r2SCAN gives orthorhombic intermetallic BaIn2 (Imma) ((001) biaxial strain, ε = -0.75%) a DOS near EF (about ±0.2 eV) of 0.194 states/eV per atom, an energy relative to the unstrained structure of 0.738 meV/atom and a mean in-plane stress σ∥ (positive = tensile) of -0.484 GPa.